Simulation summary

- Ca2PaP3 (C2/m): r2SCAN shifted to the HSE06 gap refractive index n (λ → ∞) 3.24, high-frequency dielectric constant 10.5, n(589 nm) 4.45, long-wavelength birefringence 0.185, birefringence at 589 nm 0.647, direct optical absorption onset E_onset at 1 μm⁻¹ 1.79 eV
- TlCaTmBr6 (P-31c): r2SCAN+rVV10 shifted to the HSE06 gap refractive index n (λ → ∞) 1.86, high-frequency dielectric constant 3.48, n(589 nm) 1.91, long-wavelength birefringence 0.006, birefringence at 589 nm 0.006, ν_d 25